1. Ba<sub>7</sub>AgAu<sub>4</sub> (No. 8): DFT-r2SCAN volume 41 Å³/atom
2. Sc<sub>2</sub>MgCo<sub>2</sub> (No. 83): DFT-r2SCAN volume 17 Å³/atom